The etch step (*O)2SiF2 + SF4(g) → (*O)SiF3 + *OSF3 (SF4 breaking the Si-O back bond; once the site has reacted with 1 HF) on SiO₂ (amorphous, OH surface density 4.1/nm²) (at the Si that starts bonded to F at 1.57, F at 1.58, O at 1.59 and O at 1.61 Å, whose 1.61 Å bond breaks, 1.45 nm² cell) was studied in RPBE//r²SCAN+rVV10 (remark: r2SCAN+rVV10 missed its lab check on barriers; a higher saddle may lie on the way; a lower path may exist; one patch of a glass that a learned potential made; one site of one small amorphous model; the surface is metastable, as it has a lower form), where its reaction barrier measured from the adsorbed initial state equals 1.15 eV, its TS energy relative to isolated reactants equals 1.17 eV and its Ea,rev equals 0.89 eV.

The etch step (*N)2(*NH)Si(NH2) + H2O(g) → (*N)2(*NH)Si(OH) + NH3(g) (H2O replacing NH2) on a-Si₃N₄ with 4.3 NH₂/nm² and 4.3 NH/nm² (at the Si that starts bonded to N at 1.71, N at 1.71, N at 1.81 and N at 1.85 Å, whose 1.71 Å bond breaks, 1.16 nm² cell) was studied in rev-vdW-DF2//r²SCAN+rVV10 (remark: r2SCAN+rVV10 missed its lab check on barriers; its edge-sharing tetrahedra may be unusually reactive; one patch of a glass that a learned potential made; one site of one small amorphous model; other bonds change too; the surface is metastable, as it has a lower form), where its reaction barrier measured from the adsorbed initial state equals 1.54 eV.